Simulation summary

Cl on O's site in amorphous InGaZnO4 of low density (4.75 g/cm³) (at an O site originally bonded to Ga at 1.83 Å, Zn at 2.00 Å, In at 2.06 Å) was studied in DD-PBE0 (remark: a learned potential made the glass; not checked against measurements; one site in one model), where its Fermi level, counted upwards from the conduction band minimum, at which the ion takes two electrons and parts into a neutral O vacancy and a distant ion (charge +1) equals -0.51 eV.